Q: What does PBE0-1/3 give for ThLiNSe (R-3m) (+2.25% shear, axes [11-20] and [1-100])?
A: The calculated bandgap is 4.06 eV.